In₉Ag₄Sr₁₁ [Cmmm], neutral In vacancy, indium-rich environment by r2SCAN meta-GGA -> E_f 1.5 eV